With rev-vdW-DF2, we obtain for SnTiMoTe6 (Cm) (remark: doubtful) a DOS within ~0.2 eV of E_F of 0.504 states/eV per atom.
With PBE, we obtain for rock-salt LuS (Fm-3m) a DOS within ~0.2 eV of E_F of 0.424 states/eV per atom and an average band velocity magnitude at E_F of 9.082 10⁵ m/s.
With PBE, we obtain for Pd3AgCu2Sn2 (Pm) (+1.6% biaxial strain in the (001) plane, other dimensions held) a DOS within ~0.2 eV of E_F of 0.397 states/eV per atom, a strain energy of 5.925 meV/atom and a mean in-plane stress (negative in compression) of 3.576 GPa.
Calculations on CaSnNP (R3m) with PBE yield a DOS within ~0.2 eV of E_F of 0.101 states/eV per atom.
Calculations on ordered Si0.5Ge0.4Sn0.1 (R3m) (-0.8% isotropic strain within the (0001) plane) with PBE yield a DOS within ~0.2 eV of E_F of 0.093 states/eV per atom, a strain energy of 1.588 meV/atom and a mean in-plane stress (negative in compression) of -1.263 GPa.
Calculations on NbWSe3Te (P3m1) ((0001) biaxial strain, ε_∥ = +3%, ε_⊥ = 0) with r2SCAN+rVV10 yield a DOS within ~0.2 eV of E_F of 0.511 states/eV per atom, a strain energy of 24.04 meV/atom and a mean in-plane stress (negative in compression) of 5.380 GPa.
Calculations on MgCoO2 (P4/mmm) with r2SCAN yield a DOS within ~0.2 eV of E_F of 0.368 states/eV per atom, an average band velocity magnitude at E_F of 3.928 10⁵ m/s, a spin polarization ratio near the Fermi energy of -50.45 % and a max. atomic spin moment m_s of 1.433 μB.
Calculations on 211 MAX phase Nb2AlC (pressurized to 12 GPa) with PBE yield a DOS within ~0.2 eV of E_F of 0.368 states/eV per atom.